According to HSE06, a Mo_Ga center in melt-quenched amorphous O-Ga (40 at.% Ga, balance O) (remark: this method failed its lab check; a learned potential made the glass; often metastable) has a standard deviation over sites of the 0/-1 transition level above the valence band edge of 0.26 eV.
According to r2SCAN, amorphous W50B40Ir10 (remark: a learned potential made the glass; this method failed its lab check) has a total thermal conductivity at room temperature of 4.58 W/(m K), a 300 K electronic heat conductivity λe of 4.05 W/(m K) and a vibrational contribution to the thermal conductivity at room temperature of 0.53 W/(m K).
At the r2SCAN+rVV10 level, melt-quenched amorphous Ag0.24Si0.1Sb0.13Se0.53 (remark: a learned potential made the glass; this method failed its lab check; its conductivities tend to be low) shows a 100 K thermal conductivity by the Allen-Feldman (AF) method of 0.165 W/(m K), a 150 K thermal conductivity by the Allen-Feldman (AF) method of 0.176 W/(m K), a 200 K thermal conductivity by the Allen-Feldman (AF) method of 0.181 W/(m K), a 250 K thermal conductivity by the Allen-Feldman (AF) method of 0.183 W/(m K), a 400 K thermal conductivity by the Allen-Feldman (AF) method of 0.186 W/(m K) and a 500 K thermal conductivity by the Allen-Feldman (AF) method of 0.186 W/(m K).
According to r2SCAN+rVV10, amorphous Si72Ca28 oxynitride with 32% N (remark: a learned potential made the glass) has a harmonic lattice specific heat CV at 100 K of 0.254 kJ/(kg K), a harmonic lattice specific heat CV at 150 K of 0.404 kJ/(kg K), a harmonic lattice specific heat CV at 200 K of 0.528 kJ/(kg K), a harmonic lattice specific heat CV at 250 K of 0.631 kJ/(kg K), a harmonic lattice specific heat CV at room temperature of 0.715 kJ/(kg K) and a harmonic lattice specific heat CV at 400 K of 0.840 kJ/(kg K).